First-principles data

* wurtzite ZnO with Mg on 33.3% of the cation sites, (0001) film at +3% biaxial strain, one quasi-random Zn32Mg16O48 cell: PBEsol (remark: not checked against measurements) static dielectric constant in the c-plane, strain-clamped 8.49, ε33^S (static) 10.34
* InGaZnO4 (amorphous, low density, 5.24 g/cm³), Ga atom (bonded to 4 O at 1.81 to 1.86 Å), non-defective cell, melt-quench realization 4: r²SCAN (remark: such values missed their lab check; a learned potential made the glass) ⁷¹Ga quadrupole coupling constant (C_Q) 16.0 MHz, EFG asymmetry parameter η 0.41
* 5-atom Mo nucleus on a Rh(111) substrate, adsorption only, no surface reaction: RPBE (remark: the same calculation in r2SCAN+rVV10 missed its lab check) energy of the heaped or upright form less the flat-lying form 0.88 eV
* hexagonal zirconium [P63/mmc, #194], vacancy-assisted Ni migration, substitutional on the Zr site, paired with V_Zr: optB86b-vdW on r2SCAN geometries (remark: not checked against measurements) in-plane migration barrier, (001) plane 0.73 eV, upper limit on the migration energy for diffusion in all three dimensions 0.73 eV, E_saddle,max (solute hops) − E_min (solute–vacancy pair) 0.74 eV, Eb(solute–vacancy), with Eb > 0 for attraction 0.15 eV
* gaseous InH2(NMe2)⁻, doublet, anion of: (dimethylamido)dihydridoindium: ωB97X-D3(BJ) Hirshfeld atomic charge of In -0.06 e, net Hirshfeld charge on each monatomic H ligand of the central In -0.22 e, Hirshfeld partial charge of the N(CH3)2 ligand -0.50 e, net Hirshfeld spin population at the In site 0.75, Hirshfeld spin population on each terminal H atom bonded to the central In 0.07, Hirshfeld spin population of the NMe2 group 0.12
* gas-phase reaction SiMe3(NC4H8) + H2O → SiMe2(NC4H8)(OH) + CH4, NC4H8: pyrrolidino: r2SCAN-D4//PBE0-D3(BJ) enthalpy of reaction at 298 K -114.4 kJ/mol
* a-SiOCN (11 at.% H, Si40O40N18C10H14 supercell), one Kr atom: r2SCAN+rVV10 (remark: not checked against measurements; the glass is a bond-switching model) median permeation activation energy EP (5 cells, maximum along the most favorable pathway through the glass, measured from the free gas) 1.52 eV, ZPE-corrected Ea for permeation (energy maximum on the lowest-barrier route through the amorphous solid, relative to the free gaseous permeant, median of 5 cells) 1.54 eV, energy barrier for diffusion along the easiest path through the glass (highest point minus lowest-energy site, median of 5 supercells) 1.86 eV, migration energy Em including zero-point energy (highest point of the easiest path across the glass, relative to the most stable site, 5-cell median) 1.87 eV
* Σ9 (221)[1-10] symmetric tilt grain boundary in CsCl-type RuAl: RPBE (remark: not checked against measurements) grain boundary energy 1.392 J/m^2